{"compound": "sinoite (disilicon dinitride oxide)", "system": "nitrogen-on-oxygen antisite defect (N_O), charge 0, spin 1/2, about Cs symmetry, nucleus: N with 3 Si at 1.72 Å, 2.65 Å from the atom with the most spin, mean of 2 alike", "method": "r2SCAN on HSE06 geometries", "quadrupole coupling eQVzz/h of ¹⁴N [MHz]": -1.75, "net spin on the atom (in its Voronoi cell) [electrons]": 0.061}
{"compound": "aqueous cleavage of the Ga-O bond of Ga(OH)2(H2O)-OIn(OH)2(H2O) (a cluster model of an oxide of In, Ga, Zn or Sn, such as IGZO or ITO) by HF with H3O⁺", "system": "with 3 extra waters treated explicitly, 1 mol L⁻¹ preassembled etchant, metal first coordinates the incoming group", "method": "ωB97M-V/SMD//B3LYP-D4", "remark": "this method missed its lab check; includes the metal's uptake of water; the metal may hold too few waters; forms with a further bridge, which can be much lower, were left out", "electronic energy of the reactant complex relative to the separated reactants [kJ/mol]": -186.3, "electronic energy of the first transition state relative to the separated reactants (Ga-F forms) [kJ/mol]": -137.2, "electronic energy of the first intermediate relative to the separated reactants (with the bond whole and a new group other than water on the metal) [kJ/mol]": -205.8, "electronic energy of the second transition state relative to the separated reactants (H transfer) [kJ/mol]": -131.3, "electronic energy of the second intermediate relative to the separated reactants (with the bond whole and a new group other than water on the metal) [kJ/mol]": -136.5, "electronic energy of the third transition state relative to the separated reactants (Ga-O breaks and H transfer) [kJ/mol]": -134.2}
{"compound": "Ru(CH3) + O → Ru(CH2) + OH reaction with all species adsorbed on Ru(0001)", "method": "harmonic transition-state theory on RPBE//rev-vdW-DF2", "log10 of the forward rate constant in s⁻¹ (200 °C, per site at unit coverages)": -5.2, "log10 of the forward rate constant in s⁻¹ (300 °C, per site at unit coverages)": -2.3, "log10 of the forward rate constant in s⁻¹ (400 °C, per site at unit coverages)": -0.3, "log10 of the backward rate constant in s⁻¹ (300 °C, per site at unit coverages)": 6.4}
{"compound": "ordered Hf0.5Zr0.5O2", "space_group": "Pc", "system": "fluorine on the oxygen site (F_O), polar orthorhombic, layer-by-layer Hf/Zr ordering on (001), defect charge 0, total spin 1/2, O site (nearest neighbors: 1 Hf + 2 Zr, avg. 2.11 Å), defect point group ≈ C1", "method": "DD-PBE0 on HSE06 geometries", "net spin on all the F atoms [electrons]": 0.02, "net spin on all the Hf atoms [electrons]": 0.12, "net spin on all the O atoms [electrons]": 0.29, "net spin on all the Zr atoms [electrons]": 0.58}
{"compound": "third transition state in the aqueous cleavage of the Sn-O bond of Sn(CH3)(OH)2-OSn(OH)2CH3 (a cluster model of a tin-oxo resist) by NH3", "system": "3 further explicit waters, etchant at 1 mol/L, a path on which the metal first binds the new group; at this point: Sn-O breaks", "method": "B3LYP-D4/C-PCM", "Sn-O distance (bond to the leaving group) [Å]": 2.792, "magnitude of the imaginary frequency [cm-1]": 76}
{"compound": "H2SO4-assisted Si(OH)3-NH2 + H2O reaction (aqueous Si–N cleavage, silicon nitride cluster model)", "system": "3 extra explicit H2O, [preassociated etchant] = 1 M, associative mechanism", "method": "ωB97M-V/SMD//B3LYP-D4", "remark": "this method missed its lab check; the change with temperature is unreliable; ωB97M-V's Si-N barriers are far below those from measured etch rates", "Gibbs energy barrier at 80 °C (largest rise from the reactants or any minimum reached first, even off the path) [kJ/mol]": 30.4, "log10 of the Eyring rate per bond in s⁻¹ (80 °C, 1 mol/L of preassociated etchant)": 8.4, "Gibbs energy barrier at 160 °C (largest rise from the reactants or any minimum reached first, even off the path) [kJ/mol]": 29.4, "log10 of the Eyring rate per bond in s⁻¹ (160 °C, 1 mol/L of preassociated etchant)": 9.4}
{"compound": "GaAs (space group F-43m) doped with 6.9×10²⁰ cm⁻³ Te occupying 3.12% of the As sublattice", "system": "periodic dopants in charge state q = 0, undoped lattice parameters from r2SCAN", "method": "r²SCAN", "remark": "not checked against measurements", "change from spin-orbit coupling in the Fermi level's depth in the band (undoped host with as many electrons in rigid bands) [eV]": -0.001}
{"compound": "clean tungsten (110) surface", "system": "ordered monolayer of the phosphonic acid C18H39O3P (R-PO(OH)2 → RPO3* + H2, R = octadecyl)", "method": "BEEF-vdW on rev-vdW-DF2 geometries", "remark": "not checked against measurements; a small difference, which magnifies errors", "reaction energy per added molecule (on going from 3.54 to 4.04 per nm², negative if favourable) [eV]": -3.6, "reaction energy per added molecule (on going from 4.04 to 4.72 per nm², negative if favourable) [eV]": -4.7}